Computed values

formula & symmetry & system & functional & remark & result & experimental value \\
\hline
Sn4SSeTe2 & No. 65 & - & r²SCAN & - & ΔEf -0.27 eV per atom & - \\
Ca2GaTe4 & P21/m & - & PET-OMAD-S (machine-learned potential) & - & ΔEf -0.95 eV per atom & - \\
Ni5Pt4Mn & No. 83 & - & WC & - & total magnetic moment per atom 0.77 Bohr magnetons per atom & - \\
SnCdCu2O4 & No. 5 & - & rev-vdW-DF2 & - & max. atomic spin moment ms 0.418 Bohr magnetons & - \\
In2Ga3As4Sb & I-4m2 & +2% uniaxial strain along [100] & r²SCAN & - & average volume per atom 26.4 Å³ per atom & - \\
cubic Laves phase PbAu2 & - & -1% biaxial strain in the (001) plane & EAM (force field) & without LO-TO splitting & ω_max(Γ) 130 cm^-1 & - \\
SiGe & No. 115 & - & HSE03 & - & calculated band-gap energy 0.80 eV & Si0.5Ge0.5 (alloy, amorphous): optical gap = 1.45 eV (film, hydrogenated a-Si,Ge:H, about 50 at.% Ge, glow discharge, Tauc plot) \\
NbVN2 & Pmm2 & - & TPSS & - & mean density of states in a window of roughly ±0.2 eV centred on EF 0.124 states/eV per atom & - \\
Cr2V5Mn & No. 139 & - & SevenNet-l3i5 (machine-learned potential) & - & Voigt–Reuss–Hill shear modulus 57.79 GPa; Young's modulus (Voigt–Reuss–Hill average) 159.5 GPa; elastic tensor component C11 300.9 GPa; elastic tensor component C12 182.6 GPa; elastic tensor component C13 179.3 GPa; elastic tensor component C33 304.4 GPa & - \\
AlBa2O4 & No. 139 & - & r²SCAN & - & bulk elastic modulus 97 GPa & - \\
Cs2LiCrF6 & P-3m1 & - & MS-B86bl & - & average volume per atom 19.0 Å³ per atom & - \\
Sn2Cu3Pd4 & No. 12 & +2% biaxial strain in the (100) plane & r²SCAN & doubtful & elastic strain energy 8.791 meV per atom & - \\